DFT results

gaseous P(NH2)(OtBu)2, name: aminobis(tert-butoxy)phosphine; ωB97M-V//ωB97X-D3(BJ) (remark: not checked against measurements; spin-contaminated; the ion is at best metastable); vertical detachment energy of the anion (weakly bound fragments): 2.90 eV
gaseous Mo(NCMe)2, name: bis(acetonitrile)molybdenum; B2GP-PLYP-D3(BJ)//ωB97X-D3(BJ) (remark: not checked against measurements; spin-contaminated); VDE of the anion: 1.90 eV